Crystal, Space group, System, Functional, Remark, Result
tetragonal MgAu2SiSe4, I-42m, -, PBEsol, -, cell volume per atom 24.4 Å^3/atom
monoclinic MgCu2Sn2, C2/m, -, HSE06, without LO-TO splitting, ω_max(Γ) 212 cm⁻¹
TaRuNiCu, Pmmm, -, r2SCAN, -, minimum optical phonon frequency ω_min at the Γ point (imaginary modes negative) 143.4 cm⁻¹
orthorhombic InGa2N2As, Imm2, -, LDA, -, computed E_g 0.00 eV
YMo2Al4, I4/mmm, -, PBEsol, -, cell volume per atom 16.9 Å^3/atom
monoclinic Rb2SnCd2Te4, C2/m, -, HSE06, doubtful, directionally averaged hole effective mass (harmonic mean) 0.680 m_0
rhombohedral Ag2CdGeCl6, R3, -, PBEsol, -, conduction-band effective mass 0.96 m_0
trigonal AlY2LuO6, P3m1, -, SCAN+rVV10, doubtful: it includes the strain energy of another functional's geometry, E_form -3.58 eV atom⁻¹
tetragonal MgNiO2, P4/mmm, -, r2SCAN, -, minimum optical phonon frequency ω_min at the Γ point (imaginary modes negative) 204.6 cm⁻¹
monoclinic V2Ga3, C2/m, using the V2Al3 cell parameters, r2SCAN, -, minimum optical phonon frequency ω_min at the Γ point (imaginary modes negative) 118.6 cm⁻¹
tetragonal lutetium orthoniobate (LuNbO4), P4/nbm, -, PBEsol, -, cell volume per atom 11.5 Å^3/atom
monoclinic Sn3Ge2Si7, Cm, -, PBEsol, -, cell volume per atom 23.5 Å^3/atom
triclinic H2AlI5, P1, -, LDA, -, E_form -0.66 eV atom⁻¹
monoclinic Ba2SnI6, C2/m, -, optB86b-vdW, doubtful: it includes the strain energy of another functional's geometry, E_form -1.71 eV atom⁻¹
delafossite AgInO2, R-3m, +2.4% uniaxial strain along [1-100], optB86b-vdW, -, energy relative to the unstrained structure 3.336 meV/atom; tension-positive uniaxial stress 3.026 GPa
CaSbO2Cl, P21/m, +2% biaxial strain in the (001) plane, PET-MAD-S 1.6 (machine-learned potential), -, energy relative to the unstrained structure 4.089 meV/atom; avg. in-plane stress (+ = tension) 1.682 GPa